Simulation summary

[ωB97M-V//ωB97X-D3(BJ)] the gas-phase dissociation AlH3(CO)⁻ → AlH2(CO)⁻ + H (remark: not checked against measurements): reaction energy for dissociation at 0 K = 2.97 eV
[r²SCAN+rVV10] β-Si3N4(0001) surface terminated with 6.0 NH2 and 6.0 NH per nm², band of the bend of NH bonded to two Si (one mode per cell) at the reacting site after the step N-H* + Hf(OMe)4 → N-Hf(OMe)3* + MeOH, 1.5 nm² surface cell (remark: such values missed their lab check in r2SCAN+rVV10; the product may have lower forms): vibrational frequency in the harmonic approximation = 1163 cm-1, harmonic frequency with H replaced by D = 1002 cm-1